Simulation summary

- V at the Cu/β-Si3N4 coincidence phase boundary, (111) plane of Cu against (0001) plane of β-Si3N4, lowest-energy site, one solute atom per 0.50 nm², 9:1 surface unit cell match, twist angle 0°, Si3N4 strain -0.3% and -0.3%: DFT-r2SCAN (remark: an idealized interface, with no sites tried inside the Si3N4) shortest V-N distance from the solute 1.93 Å, shortest V-Cu distance from the solute 2.49 Å, shortest V-Si distance from the solute 2.60 Å, Bader charge of the V solute 1.15 e, Hirshfeld magnetic moment of the V solute 1.80 μB, Voronoi volume of the V solute 12.6 Å³